We ran N12 on Co1 Ir2 Pt3 [Cmmm] and found that its density of states within about 0.4 eV of the Fermi level is 1.439 states/eV per atom, its spin polarisation near the Fermi level is -8.27 % and its largest spin moment on one atom is 1.713 μB.